DFT results

Calculations on the initial uptake of isopropoxodimethylaluminium after the inhibitor aniline (100 Pa; a full layer wherever it stays) on bare Ru(0001) as against amorphous Al$_2$O$_3$ with 7.2 × 10¹⁴ OH/cm² (P$_{prec}$ = 10 Pa) with transition-state theory on rev-vdW-DF2//r²SCAN+rVV10 (no better than guessing on published processes) (remark: this method missed its lab check on sticking probabilities; first steps on ideal surfaces, not a film's selectivity; one patch of a glass that a learned potential made; the limits are for a further step that takes 1 s or no time; the slab has a lower form; this approach missed its lab check on selectivity; uptake on Ru(0001) may be too high) yield a lower limit of log10 of the uptake rate on Ru(0001) over that on Al2O3 (150 °C) of -5.1, a lower limit of log10 of the uptake rate on Ru(0001) over that on Al2O3 (250 °C) of -7.9, a lower limit of log10 of the uptake rate on Ru(0001) over that on Al2O3 (350 °C) of -9.8, a upper limit of log10 of the uptake rate on Ru(0001) over that on Al2O3 (150 °C) of 0.0, a upper limit of log10 of the uptake rate on Ru(0001) over that on Al2O3 (250 °C) of 0.0 and a upper limit of log10 of the uptake rate on Ru(0001) over that on Al2O3 (350 °C) of 0.0.